Simulation summary

Within HSE06, AgInZrF8 (space group P-1) is found to have a calculated Eg^dir of 4.98 eV, a bandgap calculated with spin–orbit coupling (SOC) of 4.84 eV, a theoretical density of 5.68 g/cc and a formation energy ΔEcp relative to the most competing phases of 30 meV atom⁻¹.